Calculated properties

r²SCAN gives HoRhIn5 (P4/mmm) a resistivity–mean free path product along the worst axis of 24.5 ×10⁻¹⁶ Ω m².
r²SCAN+rVV10 gives Sr$_2$AuGaP (P2$_1$/m) a resistivity–mean free path product along the worst axis of 97.3 ×10⁻¹⁶ Ω m².
r²SCAN predicts that Ca2CuAu4Ge3 (P-4m2) has a resistivity–mean free path product along the worst axis of 24.1 ×10⁻¹⁶ Ω m².
r²SCAN gives Pd3AgSb8 (R-3) a resistivity–mean free path product along the worst axis of 26.9 ×10⁻¹⁶ Ω m².
r²SCAN predicts that LaNiPdSn$_2$ (P4/nmm) has a resistivity–mean free path product along the worst axis of 22.3 ×10⁻¹⁶ Ω m².
r²SCAN predicts that Zr$_4$Ta$_2$Ga$_3$C$_3$ (C2/c) has a resistivity–mean free path product along the worst axis of 34.5 ×10⁻¹⁶ Ω m².
r²SCAN predicts that Ti$_3$NTe (Cmcm) has a resistivity–mean free path product along the worst axis of 34.8 ×10⁻¹⁶ Ω m² and a degree of spin polarization of the current of 3 %.
r²SCAN predicts that ZrGe$_2$ (Fddd) has a resistivity–mean free path product along the worst axis of 15.8 ×10⁻¹⁶ Ω m².
r²SCAN predicts that Ta$_2$Ru$_5$Ge (Pbam) has a resistivity–mean free path product along the worst axis of 30.8 ×10⁻¹⁶ Ω m².
r²SCAN predicts that ordered HfPdCuIn$_{0.5}$Al$_{0.5}$ (P-4m2) has a resistivity–mean free path product along the worst axis of 19.1 ×10⁻¹⁶ Ω m².
r²SCAN gives Sr$_3$Cu$_2$Ga$_7$ (R-3m) a resistivity–mean free path product along the worst axis of 18.6 ×10⁻¹⁶ Ω m².
r²SCAN gives La$_2$Pd$_4$ZnP$_3$ (P-4m2) a resistivity–mean free path product along the worst axis of 32.8 ×10⁻¹⁶ Ω m².
r²SCAN predicts that TiPdPtGa (I-4m2) has a resistivity–mean free path product along the worst axis of 44.4 ×10⁻¹⁶ Ω m² and a degree of spin polarization of the current of 35 %.
r²SCAN gives Sr$_2$PtZn$_6$ (P-3m1) a resistivity–mean free path product along the worst axis of 18.2 ×10⁻¹⁶ Ω m².
r²SCAN gives Ti$_2$MoSi$_2$ (P4/mbm) a resistivity–mean free path product along the worst axis of 27.2 ×10⁻¹⁶ Ω m².
r²SCAN predicts that Hf2Ni3Cu4 (C2/m) has a resistivity–mean free path product along the worst axis of 25.2 ×10⁻¹⁶ Ω m².